Calculated properties

PBEsol run on Mg7HgO8 (space group Cmmm) finished: mean electron mass = 0.31 electron masses
PBEsol run on CsRbCa2Bi2 (space group P4mm) finished: mean electron mass = 0.16 electron masses
HISS run on CsBaBr3 (space group I4/mcm) finished: mean electron mass = 0.39 electron masses
PBEsol run on AgLu2AsSe2 (space group I-4m2) finished: mean electron mass = 0.86 electron masses